formula  system  functional  remark  result
formation of SiH$_2$F(OSiH$_3$) and H$_2$O from SiH$_2$F(SiH$_3$) and H$_2$O$_2$ in aqueous solution  undissociated molecules at 1 mol/L in pure water, no explicit solvent  LC-ωPBE-D3(BJ)/SMD//B3LYP-D4  checked against only a few measurements  Gibbs free energy of reaction at 25 °C -523.8 kJ mol⁻¹
formation of BH$_2$(NH$_2$) and SiF(NH$_2$)$_3$ from Si(NH$_2$)$_3$(NHBH$_2$) and HF in aqueous solution  undissociated molecules at 1 mol/L in pure water, no explicit solvent  ωB97M-V/C-PCM//B3LYP-D4  ωB97M-V favors borates' fluorination far too much, to judge by measurements  Gibbs free energy of reaction at 25 °C -104.1 kJ mol⁻¹
formation of SiH$_2$(OH)(SiH$_3$) and H$_2$ from H$_2$O and Si$_2$H$_6$ in aqueous solution  undissociated molecules at 1 mol/L in pure water, no explicit solvent  ωB97M-V/C-PCM//B3LYP-D4  checked against only a few measurements  Gibbs free energy of reaction at 25 °C -56.1 kJ mol⁻¹
process HF + Hf(OH)$_3$(NHHf(OH)$_3$) → Hf(OH)$_3$(NH$_2$) + HfF(OH)$_3$ in the aqueous phase  undissociated molecules at 1 mol/L in pure water, no explicit solvent  PBE0-D3(BJ)/SMD//B3LYP-D4  checked against only a few measurements; the continuum hydrates HF too weakly  Gibbs free energy of reaction at 25 °C -107.6 kJ mol⁻¹
aqueous reaction HF + [Si(OH)3(OAl(OH)3)]⁻ → SiF(OH)3 + [Al(OH)4]⁻  undissociated molecules at 1 mol/L in pure water, no explicit solvent  r2SCAN-D4/SMD//B3LYP-D4  checked against only a few measurements; the continuum hydrates HF too weakly; continuum solvation is poor at so high a charge  Gibbs free energy of reaction at 25 °C -10.8 kJ mol⁻¹
formation of SiF$_3$(OSiH$_3$) and H$_2$O from SiF$_3$(SiH$_3$) and H$_2$O$_2$ in aqueous solution  undissociated molecules at 1 mol/L in pure water, no explicit solvent  r2SCAN-D4/SMD//B3LYP-D4  checked against only a few measurements  Gibbs free energy of reaction at 25 °C -526.3 kJ mol⁻¹
aqueous reaction H2SO4 + Al(OH)2(OAl(OH)2(H2O))(H2O) → S(O)2(OH)(OAl(OH)2(H2O)) + Al(OH)3(H2O)  undissociated molecules at 1 mol/L in pure water, no explicit solvent  r2SCAN-D4/SMD//B3LYP-D4  checked against only a few measurements  Gibbs free energy of reaction at 25 °C -11.4 kJ mol⁻¹
the aqueous reaction H2SO4 + Sn(OH)3(OSn(OH)3) → Sn(OH)3(OS(O)2(OH)) + Sn(OH)4  undissociated molecules at 1 mol/L in pure water, no explicit solvent  PBE0-D3(BJ)/SMD//B3LYP-D4  checked against only a few measurements  Gibbs free energy of reaction at 25 °C -23.7 kJ mol⁻¹
formation of CH$_3$COOH and Si(OH)$_2$(SiH$_3$)(SnH$_3$) from CH$_3$C(O)OOH and SiH(OH)(SiH$_3$)(SnH$_3$) in aqueous solution  undissociated molecules at 1 mol/L in pure water, no explicit solvent  ωB97M-V/C-PCM//B3LYP-D4  checked against only a few measurements  Gibbs free energy of reaction at 25 °C -430.7 kJ mol⁻¹
aqueous reaction H3PO4 + [Si(OH)3(OAl(OH)3)]⁻ → [P(O)(OH)2(OAl(OH)3)]⁻ + Si(OH)4  undissociated molecules at 1 mol/L in pure water, no explicit solvent  PBE0-D3(BJ)/SMD//B3LYP-D4  checked against only a few measurements  Gibbs free energy of reaction at 25 °C -35.1 kJ mol⁻¹
the aqueous reaction SiHF2(SiH3) + H2O → SiHF2(OH) + SiH4  undissociated molecules at 1 mol/L in pure water, no explicit solvent  LC-ωPBE-D3(BJ)/SMD//B3LYP-D4  checked against only a few measurements  Gibbs free energy of reaction at 25 °C -121.9 kJ mol⁻¹
formation of H$_2$O and SiF(OH)$_2$(OSiH$_3$) from HF and Si(OH)$_3$(OSiH$_3$) in aqueous solution  undissociated molecules at 1 mol/L in pure water, no explicit solvent  ωB97M-V/C-PCM//B3LYP-D4  checked against only a few measurements  Gibbs free energy of reaction at 25 °C -30.7 kJ mol⁻¹
formation of H$_2$O and Ge(OH)$_3$(OSiH$_3$) from H$_2$O$_2$ and Ge(OH)$_3$(SiH$_3$) in aqueous solution  undissociated molecules at 1 mol/L in pure water, no explicit solvent  r2SCAN-D4/SMD//B3LYP-D4  checked against only a few measurements  Gibbs free energy of reaction at 25 °C -436.9 kJ mol⁻¹
formation of Si(OH)$_2$(CH$_3$)(SiH$_3$) and SiH$_4$ from Si(OH)(CH$_3$)(SiH$_3$)$_2$ and H$_2$O in aqueous solution  undissociated molecules at 1 mol/L in pure water, no explicit solvent  r2SCAN-D4/SMD//B3LYP-D4  checked against only a few measurements  Gibbs free energy of reaction at 25 °C -109.6 kJ mol⁻¹
aqueous-phase reaction between Si(OH)$_2$(NH$_2$)(NHSiH$_3$) and H$_3$PO$_4$ giving Si(OH)$_2$(NH$_2$)(OP(O)(OH)$_2$) and SiH$_3$(NH$_2$)  undissociated molecules at 1 mol/L in pure water, no explicit solvent  ωB97M-V/SMD//B3LYP-D4  checked against only a few measurements  Gibbs free energy of reaction at 25 °C -43.5 kJ mol⁻¹; ΔE$_{rxn}$ (electronic) -55.3 kJ mol⁻¹
formation of SiH$_3$(NH$_2$) and SiF$_3$(NH$_2$) from HF and SiF$_2$(NH$_2$)(NHSiH$_3$) in aqueous solution  undissociated molecules at 1 mol/L in pure water, no explicit solvent  DLPNO-CCSD(T)/CBS//B3LYP-D4 plus ωB97M-V/SMD solvation  checked against only a few measurements; the continuum hydrates HF too weakly  Gibbs free energy of reaction at 25 °C -59.2 kJ mol⁻¹
formation of H$_2$ and GeH$_2$(OH)(GeH$_3$) from H$_2$O and GeH$_3$(GeH$_3$) in aqueous solution  undissociated molecules at 1 mol/L in pure water, no explicit solvent  PBE0-D3(BJ)/SMD//B3LYP-D4  checked against only a few measurements  Gibbs free energy of reaction at 25 °C 9.6 kJ mol⁻¹
formation of AsH$_2$Cl and GaCl(OH)$_2$(H$_2$O) from Cl$_2$ and Ga(OH)$_2$(AsH$_2$)(H$_2$O) in aqueous solution  undissociated molecules at 1 mol/L in pure water, no explicit solvent  PBE0-D3(BJ)/SMD//B3LYP-D4  checked against only a few measurements  Gibbs free energy of reaction at 25 °C -272.1 kJ mol⁻¹
formation of CH$_3$OH and Si(OH)$_4$ from Si(OH)$_3$(OCH$_3$) and H$_2$O in aqueous solution  undissociated molecules at 1 mol/L in pure water, no explicit solvent  DLPNO-CCSD(T)/CBS//B3LYP-D4 plus ωB97M-V/SMD solvation  checked against only a few measurements  Gibbs free energy of reaction at 25 °C -8.4 kJ mol⁻¹
the aqueous reaction H2O + [BF2(OH)(OSiH3)]⁻ → [BF2(OH)2]⁻ + SiH3(OH)  undissociated molecules at 1 mol/L in pure water, no explicit solvent  LC-ωPBE-D3(BJ)/SMD//B3LYP-D4  checked against only a few measurements  Gibbs free energy of reaction at 25 °C 4.6 kJ mol⁻¹
the aqueous reaction H2O + SiHF2(OH) → SiF2(OH)2 + H2  undissociated molecules at 1 mol/L in pure water, no explicit solvent  DLPNO-CCSD(T)/CBS//B3LYP-D4 plus ωB97M-V/SMD solvation  checked against only a few measurements  Gibbs free energy of reaction at 25 °C -86.1 kJ mol⁻¹
aqueous reaction H3PO4 + H10O7Si5 (SMILES O[Si]1(O)O[SiH2]O[SiH2]O[SiH2]O[SiH2]O1) → Si(OH)2(OP(O)(OH)2)(OSiH2OSiH2OSiH2OSiH2OH)  undissociated molecules at 1 mol/L in pure water, no explicit solvent  PBE0-D3(BJ)/SMD//B3LYP-D4  checked against only a few measurements  Gibbs free energy of reaction at 25 °C 12.2 kJ mol⁻¹
aqueous reaction H2O + H16Si10 (SMILES [SiH2]1[SiH]2[SiH2][SiH]3[SiH2][SiH]1[SiH2][SiH]([SiH2]2)[SiH2]3) → H18OSi10 (SMILES O[SiH]1[SiH2][SiH]2[SiH2][SiH]([SiH3])[SiH2][SiH]([SiH2]1)[SiH2]2)  undissociated molecules at 1 mol/L in pure water, no explicit solvent  ωB97M-V/C-PCM//B3LYP-D4  checked against only a few measurements  Gibbs free energy of reaction at 25 °C -22.0 kJ mol⁻¹
formation of SiH$_2$(OH)$_2$ and GeH$_4$ from H$_2$O and SiH$_2$(OH)(GeH$_3$) in aqueous solution  undissociated molecules at 1 mol/L in pure water, no explicit solvent  DLPNO-CCSD(T)/CBS//B3LYP-D4 plus ωB97M-V/SMD solvation  checked against only a few measurements  Gibbs free energy of reaction at 25 °C -98.4 kJ mol⁻¹